DFT results

According to r²SCAN, solute Cu atoms in dititanium nitride (space group P4₂/mnm, no. 136) (rich limits set by the pure elements or spontaneous vacancies, ignoring other compounds) (remark: not checked against measurements) has an equilibrium activation energy of diffusion as an interstitial, from its most stable site (Ti-rich) of 0.89 eV and an equilibrium activation energy of diffusion as an interstitial, from its most stable site (N-rich) of 2.63 eV. At the binary-encounter-Bethe (BEB) theory on Hartree-Fock orbitals with an ωB97M-V threshold level, gaseous MoO2S (name: dioxosulfidomolybdenum) (remark: not checked against measurements; Hartree-Fock's electronic state may differ from DFT's) shows a peak total electron-impact ionization cross section of 10.0 Å² and an electron energy at the peak of the ionization cross section of 79 eV. According to r2SCAN+rVV10, the reaction MoCl5 → MoCl4* + Cl* at a full inhibitor layer of methanethiol (bound by MeSH → CH3S* + ½ H2; 7.8 per nm²), less one molecule per cell, on clean Mo(110) surface (1.54 nm² cell) (remark: not checked against measurements; the inhibitors move aside, over an unknown barrier) has a reaction energy (from the separated reactants to the adsorbed products) of -2.03 eV. According to HSE06, an Oᵢ center in alpha-aluminum oxide (space group R3̄c, no. 167) (charge -1, spin 1/2, about C2 symmetry, nucleus: Al with 6 O at 1.86 to 2.03 Å, 2.48 Å from the atom with the most spin, mean of 2 alike) (remark: this charge is never the stable one; the isotropic part lacks core polarization) has an isotropic ²⁷Al hyperfine coupling a of -7.11 MHz and an axial ²⁷Al hyperfine coupling b (A∥ = a + 2b) of 0.75 MHz.